Computed values

transition-state theory on r2SCAN+rVV10 gives a homoepitaxial Cu adatom at a close-packed step of Cu(100), Ge solute atoms sitting in every other site of the step edge (remark: this method missed its lab check on barriers; the added element's arrangement is assumed) an intralayer hop rate per path on the terrace, 25 °C of 90 s⁻¹, an intralayer hop rate per path on the terrace, 100 °C of 12000 s⁻¹, an intralayer hop rate per path on the terrace, 250 °C of 3.3e+06 s⁻¹ and an intralayer hop rate per path on the terrace, 400 °C of 7.3e+07 s⁻¹.
transition-state theory on r2SCAN+rVV10 with PBEsol's prefactor gives a single Ru adatom at a square-microfaceted A step of Ru(0001) whose edge has Ge in every third site (remark: this method missed its lab check on barriers; the program warned about an electronic state; functionals disagree on its spin; the slab's magnetism may be an artefact; the added element's arrangement is assumed) an intralayer hop rate per path on the terrace, 25 °C of 36000 s⁻¹, an intralayer hop rate per path on the terrace, 100 °C of 1.4e+06 s⁻¹, an intralayer hop rate per path on the terrace, 250 °C of 9.5e+07 s⁻¹ and an intralayer hop rate per path on the terrace, 400 °C of 9.8e+08 s⁻¹.
transition-state theory on PBEsol with r2SCAN+rVV10's prefactor predicts that a single Ru adatom at a close-packed step on vicinal Mo(110) (remark: the same calculation in r2SCAN+rVV10 missed its lab check on barriers) has an intralayer hop rate per path on the terrace, 25 °C of 0.060 s⁻¹, an intralayer hop rate per path on the terrace, 100 °C of 31 s⁻¹, an intralayer hop rate per path on the terrace, 250 °C of 39000 s⁻¹ and an intralayer hop rate per path on the terrace, 400 °C of 2.1e+06 s⁻¹.
transition-state theory on r2SCAN+rVV10 predicts that a single Al adatom at an A-type step on Al(111) with Ge in every other edge site (remark: this method missed its lab check on barriers; the adatom is metastable, as it's lower once it enters or rearranges the surface; the added element's arrangement is assumed; only a scale, as the barrier is under 3 kT) has an intralayer hop rate per path on the terrace, 25 °C of 5.5e+11 s⁻¹, an intralayer hop rate per path on the terrace, 100 °C of 7.7e+11 s⁻¹, an intralayer hop rate per path on the terrace, 250 °C of 1.1e+12 s⁻¹ and an intralayer hop rate per path on the terrace, 400 °C of 1.4e+12 s⁻¹.